formula  space group  system  method  remark  result
monoclinic (P21/c) HfO2 with Mn on 6.25% of the cation sites and compensating vacancies on 3.12% of the O sites  -  stress-free, one quasi-random Hf30Mn2O62 cell  GGA-PBEsol  -  εr^S (static, mean) 17.9; lowest principal low-frequency permittivity at constant strain, electronic plus ionic 15.5; middle principal static relative permittivity at fixed strain 18.6; largest principal low-frequency dielectric constant, clamped (fixed strain) 19.6
nonpolar orthorhombic Pbcn polymorph of Hf₀.₅Zr₀.₅O₂ at an Te cation fraction of 12.5%  -  stress-free, one quasi-random Hf14Zr14Te4O64 cell  r2SCAN+rVV10  -  effective coordination number (ECN) of O 2.9; mean bond distance of O to its bonded neighbours 2.096 Å
an isolated pair of neutral O and Tc atoms  -  lowest electronic state found, relative to the separate atoms  scalar-relativistic PBE0  not checked against measurements  two-body interaction energy at 1 Å separation 32.05 eV; two-body interaction energy at 1.1 Å separation 15.57 eV; two-body interaction energy at 1.2 Å separation 5.930 eV; two-body interaction energy at 1.3 Å separation 0.386 eV; two-body interaction energy at 1.4 Å separation -2.567 eV; two-body interaction energy at 1.5 Å separation -4.009 eV
amorphous InGaZnO₄ (a-InGaZnO₄)  -  Ga atom (bonded to 4 O at 1.78 to 1.90 Å), defect-free, quenched sample 8  LAK on r2SCAN geometries  such values missed their lab check; a learned potential made the glass  nuclear quadrupole coupling constant C_Q of ⁷¹Ga 23.0 MHz
Ti at the (10-11)[1-210] symmetric tilt grain boundary in hcp Ru  -  substituting for Ru, 1.52 solute atoms per nm²  PBEsol + Landauer transport  the same calculation in r2SCAN missed its lab check on pure metals' clean boundaries; may not be converged  segregation-induced change in GB specific resistance 0.1 fΩ m²; Sharvin-corrected specific resistance 0.383 fΩ m²; mean electron reflection probability 38.3 %; ballistic Landauer conductance per unit area 0.9984 ×10¹⁵ S/m²
8-formula-unit perovskite SrTiO₃ cell containing 1 Y and 1 Ta in place of Ti atoms  -  lowest arrangement found, stress-free, space group P1, pseudocubic axes a ≤ b ≤ c  GGA-PBEsol  the same calculation in PBEsol on the r2SCAN+rVV10 structure missed its lab check  ε∞ along a 5.43; high-frequency dielectric constant along b 5.43; cc component of the high-frequency dielectric tensor ε∞ 5.22
N vacancy near the interface of Si₃N₄ on the polar faces of GaN  -  1.5 Å into the amorphous Si3N4 from interface 1, the Ga face, (0001), of GaN against Si3N4, total charge +2, reaction: H in the N vacancy → the vacancy + H on a nearby anion  HISS + transition-state theory with a kT/h prefactor  one path at one site in one model; not checked against measurements  log10 of the forward rate constant (s⁻¹) from the ZPE-corrected barrier at 125 °C -6.8; log10 of the forward rate constant (s⁻¹) from the ZPE-corrected barrier at 400 °C 1.5; log10 kr (s⁻¹, ZPE-corrected, T = 125 °C) -16.7; log10 kr (s⁻¹, ZPE-corrected, T = 400 °C) -4.4
GaN(0001) with every outermost Ga singly capped (NH₂:NH₃ = 3:1), following NH₂ → F ligand exchange at 8.6 nm⁻²  -  1.05 nm² cell  r2SCAN+rVV10  from a provisional projection; the polar slab has an unscreened field  back-bond strength as mean ICOHP before modification, Ga–N bonds that stay intact at surface Ga bonding to 1 added F -5.63 eV; avg. ICOHP (Ga–N back bonds, intact), after modification, surface Ga bound to 1 added F -5.68 eV
gas-phase dissociation SiMe2(SMe) → SiMe2 + SMe  -  -  r2SCAN-D4//ωB97X-D3(BJ)  not checked against measurements  bond dissociation energy D_0 2.93 eV
cubic InAs  No. 216  selenium on an arsenic site at a coherent twin boundary (CTB) on (111), a rotation twin, charge +1  PBEsol on r2SCAN geometries  not checked against measurements  dopant segregation energy at the site closest to the fault plane, taken from the side of the polar fault with the lower dopant energy, negative values meaning segregation is favored -0.016 eV
Cu  Fm-3m  interstitial N, most stable site, N next to 6 Cu, N taken from N2 gas  r2SCAN+rVV10 on rescaled r2SCAN geometries  the same calculation in r2SCAN missed its lab check on heats of solution  E_sol (no ZPE) 1.90 eV; energy of dissolution (r2SCAN ZPVE included) 1.92 eV
unsupported (011) nanosheet comprising 6 cationic layers of orthorhombic Pca21-HfO₂  -  polar axis c, bare  r2SCAN+rVV10  not checked against measurements; it may have no barrier to the lower form; only metastable  mean bond distance from O to its 2 nearest-neighbor cations at the surface the polarization points away from 2.00 Å; mean Bader charge on O atoms coordinated to 2 cations on the negatively poled surface -1.24 e; mean bond distance from O to its 3 nearest-neighbor cations at the surface the polarization points away from 2.10 Å; mean Bader charge on O atoms coordinated to 3 cations on the negatively poled surface -1.31 e
decomposition of surface-bound HCOOH to surface-bound HCOO and hydrogen adatom on Rh(211)  -  -  RPBE//rev-vdW-DF2  not checked against measurements  ΔE_rxn (species adsorbed separately) -0.75 eV
gas-phase dissociative ionization e⁻ + W(NtBu)2(NMe2)2 → W(NtBu)(NMe2)2⁺ + NtBu + 2 e⁻  -  -  PBE0-D3(BJ)//ωB97X-D3(BJ)  not checked against measurements  thermochemical onset at 0 K 10.93 eV
HfCl₄ on H-terminated diamond(100)-(2×1), one H per dimer atom  -  coverage 0.99 per nm², intact  r2SCAN+rVV10  -  total Bader charge summed over the adsorbate atoms, net of nuclear charge -0.01 e; E_vac(after adsorption) − E_vac(before adsorption) 0.04 eV
O interstitial in an amorphous Ga-Zn mixed oxide (Ga:Zn = 1:5 by moles of metal)  -  at a site where it rests at charge 0 as a peroxide ion, with O bonded to Zn at 1.93 Å, Zn at 2.08 Å, and O bonded to Zn at 1.94 Å, Zn at 1.98 Å, Fermi level at the conduction band minimum, against ½O2  DD-PBE0  a learned potential made the glass; not checked against measurements, and a related check on crystals missed; a single hole may be bound too weakly; one site in one model; a lower form of another sort isn't counted  charged-state formation energy (q = -1) -0.10 eV
Ru-substituting Cl at the [001] symmetric tilt Σ5 (210) grain boundary in CsCl-type RuAl  -  one solute atom per 1.19 nm²  r²SCAN  not checked against measurements; the host has moments that may be an artifact  Δ(2γ_int) per solute atom in the Rice-Wang model, solute at its most stable site on either fracture surface (negative = embrittling) -3.26 eV; change in work of separation per area, solute in the most favourable surface site on either side of the fracture -0.44 J/m^2; fracture-surface segregation energy, lowest over the sites of both surfaces, relative to substitutional solute in bulk RuAl (negative = attractive) -4.63 eV
dissociative ionization of gaseous BF(OH)₂ by electron impact to give BF(OH) + OH⁺ + 2 e⁻  -  -  r2SCAN-D4//ωB97X-D3(BJ)  not checked against measurements  thermochemical onset at 0 K 19.08 eV
pristine α-Al₂O₃(0001)  -  N atom (bonded to 2 C and Zr, and to Al of the surface; one of 2 alike) of intact adsorbed ZrCp(NMe2)3, coverage 0.73 per nm²  PBEsol ΔSCF on r2SCAN+rVV10 geometries  not checked against measurements; partly dissociated, with a bond stretched by over 18%; at best metastable, as a reacted form is lower  N 1s core-level shift relative to N bonded to 2 C and Zr in gas-phase ZrCp(NMe2)3 0.38 eV
Ce-doped Pca21 ZrO₂, 6.25% of cation sites, with (010)-layered dopants occupying adjacent cation planes in sequence  -  stress-free, Zr30Ce2O64 cell  HSE  not checked against measurements  isotropic aggregate bulk modulus, (KV + KR)/2 205 GPa; GH 104 GPa
O_i in a-In₂O₃  -  at a site where it rests at charge 0 as a peroxide ion, with O bonded to In at 2.16 Å, In at 2.22 Å, and O bonded to In at 2.11 Å, In at 2.33 Å, In at 2.53 Å, Fermi level at the conduction band minimum, against ½O2  DD-PBE0  a learned potential made the glass; not checked against measurements, and a related check on crystals missed; one site in one model  charged-state formation energy (q = 0) 0.83 eV; charged-state formation energy (q = -2) -0.31 eV
gas-phase reaction GeH3(OEt) → GeH4 + MeCHO  -  -  ωB97M-V//PBE0-D3(BJ)  not checked against measurements  heat of reaction at 298 K (ΔH, negative if exothermic) 78.6 kJ/mol; ΔGr at 298 K and 1 bar 36 kJ/mol; ΔGr at 500 K and 1 bar 5 kJ/mol; ΔGr at 700 K and 1 bar -24 kJ/mol
amorphous indium-zinc oxide (1:2 In:Zn)  -  Zn atom (neighbours O at 1.90, 1.96 and 1.99 Å; nearest metal Zn at 2.79 Å; 1.69 Å from the defect) at an O vacancy (charge +1; the missing O was bonded to 1 In and 3 Zn; nearest metals Zn at 1.7 Å, In at 1.8 Å, Zn at 2.2 Å, Zn at 2.7 Å and In at 3.2 Å)  LAK on r2SCAN geometries  not checked against measurements; a learned potential made the glass; it may ionize in a larger cell; the isotropic part lacks core polarization; this form is never the stable one in HSE06  contact hyperfine coupling to the Zn-67 nucleus 207 MHz; ⁶⁷Zn hyperfine coupling Axx (smallest-magnitude principal value) 196 MHz; intermediate-magnitude ⁶⁷Zn A-tensor principal component 199 MHz; ⁶⁷Zn hyperfine principal value (largest in magnitude) 225 MHz
gaseous Si(iBu)Cl2  -  name: dichloro(isobutyl)silicon  r2SCAN-D4//ωB97X-D3(BJ)  not checked against measurements  vertical ionization energy 8.11 eV; IP_ad 7.01 eV; vertical first electron affinity 1.10 eV; anion VDE 2.69 eV